LaIrIn₄(100) slab (space group Cmcm), top layer LaIrIn₄, then LaIrIn₄ by r2SCAN → work function φ 4.03 eV
orthorhombic-I HfO₂, Liᵢ, at the chemical potential limit most favorable to the defect by r2SCAN with HSE06 band edges → formation energy with the Fermi level at midgap 0.18 eV
Pd5B2 (space group C2/c), (001) surface, ending in B (out of PdB) over Pd (out of PdB) and Pd by r2SCAN → directionally averaged tensile surface stress 2.4 N/m
NiPt₂(101) slab (space group I4/mmm), top layer half a plane of Ni, then Pt by r2SCAN → displacement of surface nickel atoms away from the middle of the slab -0.27 Å
H-LaBO₃, Be_B by r2SCAN with HSE06 band edges → zero-phonon energy for electron capture at a centre of charge 0 5.23 eV, Franck–Condon shift for electron capture at charge 0 1.53 eV, mean phonon energy of the q → q − 1 electron-capture transition with q = 0 63 meV, lower limit of the Huang-Rhys parameter for electron capture at q = 0 24.3, classical energy barrier to non-radiative electron capture by the defect in charge state 0 2.25 eV, luminescence band maximum for radiative capture of an electron by the defect with charge 0 3.70 eV
2H-MoS₂ (space group P6₃/mmc), Sᵢ, at the chemical potential limit most favorable to the defect by r2SCAN+rVV10 with HSE06 band edges (remark: further charges may be stable; The perfect crystal gains by a distortion that a defect or a carrier set off in another calculation, so it is probably unstable at 0 K, and these numbers are for the undistorted form) → defect formation energy at the valence band maximum (q = 0) 2.72 eV, defect formation energy at the valence band maximum (q = -1) 4.36 eV
half-Heusler YPdBi(110) slab (space group F4̄3m), top layer YPdBi, then YPdBi, from the bulk band edges by r2SCAN → E_vac − E_VBM 3.56 eV
Ca₂SeBr₂ (space group P3̄m1) by r2SCAN+rVV10 → Ca–Br nearest-neighbor distance 2.88 Å, Ca–Se nearest-neighbor distance 2.97 Å
La₂CF₂(011̄1) slab (space group P3̄m1), top layer F, then La by r2SCAN → directionally averaged tensile surface stress 1.7 N/m
InGa2Sb3 (space group Cc), Sb on Ga's site, site 4a at 0.0 0.42 -0.0 by r2SCAN+rVV10 with HSE06 band edges → (+2/+1) charge transition level above the VBM 0.34 eV, (+2/+1) charge transition level below the CBM 0.30 eV, (+1/0) charge transition level above the VBM 0.58 eV, donor ionization energy (+1/0) 0.06 eV
Cu₂CdGeSe₂S₂ (space group C2), V_Se, at the chemical potential limit most favorable to the defect by r2SCAN with HSE06 band edges (remark: further charges may be stable) → formation energy with the Fermi level at midgap 1.51 eV
SrHgPb(0001) slab (space group P6₃mc), top layer half a plane of Sr, then Pb by r2SCAN → work function φ 2.60 eV
H-type La₂Si₂O₇ by r2SCAN → energy above the convex hull 0.0 meV atom⁻¹, cohesive energy 6.86 eV/atom, ρ_calc 5.09 g cm⁻³; vs lab value: La2Si2O7 (monoclinic, P21/c): density 4.85 g/cm³
Zn₂VO(PO₄)₂(100) slab (space group I4cm), top layer half a plane of VO, then O, from the bulk band edges by HSE06 → conduction band minimum below the vacuum level 3.49 eV
stannite Cu₂BeSnS₄, Cu_Sn by DD-RSH-CAM (remark: further charges may be stable) → acceptor ionization energy (0/-1) 0.83 eV, (0/-1) charge transition level below the CBM 0.70 eV, (-1/-2) charge transition level above the VBM 1.10 eV, (-1/-2) charge transition level below the CBM 0.44 eV
LaMnCoSi₂(101) slab (space group I4̄m2), top layer Mn, then Si by r2SCAN → work function φ 4.17 eV
Ag2SiO3 (space group P212121), Ag vacancy, site 4a at 0.02 0.09 0.28 by r2SCAN with HSE06 band edges (remark: further charges may be stable) → acceptor ionization energy (0/-1) 0.75 eV, (0/-1) charge transition level below the CBM 1.27 eV
SbO(SO₄) (space group P1̄), (100) slab, top layer O, then S, O, 2 O and O by r2SCAN → displacement of surface oxygen atoms away from the middle of the slab -0.17 Å
johachidolite (CaAlB₃O₇), (010) slab, top layer BO, then 2 O, from the bulk band edges by HSE06 → E_vac − E_VBM 9.35 eV
NiPtF2 (space group R-3m) by r2SCAN+rVV10 → mean atomic volume 14.2 A^3/atom
Rb₂CuTaSe₄ (space group Fddd), hole self-trapping by r2SCAN+rVV10 → trapping energy E_trap 0.04 eV, level energy relative to the VBM (E − E_VBM) 0.32 eV, lattice distortion energy 0.28 eV
ZnO₀.₉₆₄Se₀.₀₃₆ (space group P6₃mc), random solid solution by r2SCAN → mean nearest-neighbor Zn–O bond distance 1.98 Å, mean nearest-neighbor Zn–Se bond distance 2.35 Å
NaAlI₄(100) slab (space group Pnma), top layer 2 I, then Na by r2SCAN+rVV10 → displacement of surface iodine atoms away from the middle of the slab 0.10 Å
ZnGa₂O₄ spinel, Ga_Zn by HSE06 → (+1/0) charge transition level above the VBM 4.37 eV, donor ionization energy (+1/0) 0.03 eV